Formula & Space group & Theory & Largest atomic spin magnetic moment [Bohr magnetons] \\
\hline
RuGaF6 & R-3 & r²SCAN & 0.734 \\